Within MACE-MPA-0 (machine-learned potential), PbCd2S3 in P3m1, trigonal is found to have a lowest zone-center optical phonon frequency (negative if imaginary) of 10.09 1/cm.
Hf4CuAg3Ge8 in I-42m was studied in BEEF-vdW, where its electronic density of states near the Fermi level (within about 0.4 eV) equals 0.379 states/eV per atom.
Within DFT-PBEsol, Fe5Ga2Si in I4/mmm, tetragonal (-0.75% biaxial strain in the (001) plane) is found to have a calculated band gap E_g of 0.0 eV.
Within DFT-PBEsol, CsIn4I5 in R-3m, rhombohedral (remark: doubtful) is found to have an ε_s of 18.